DFT results

crystal, symmetry, theory, density of electronic states g(E) within roughly 0.4 eV on either side of the Fermi level [states/eV per atom]
Al2WHf3C2, P3m1, r²SCAN+rVV10, 0.327